Simulation summary

compound & space group & method & cohesive energy correction ΔE_coh from AFQMC [eV atom⁻¹] \\
\hline
PbMg2F6 & P-31m & AFQMC on cohesion (against r2SCAN) & 0.00 \\
NaAlTe2 & I4/mcm & AFQMC on cohesion (against r2SCAN+rVV10) & -0.08 \\
Al2TeSe2 & I41md & AFQMC on cohesion (against r2SCAN) & 0.08 \\
LiTlO2 & I41/amd & AFQMC on cohesion (against r2SCAN) & 0.05 \\